Simulation summary

Pt$_5$Ag in P4/mmm, no. 123 | r2SCAN | cell volume per atom 15.6 Å³ per atom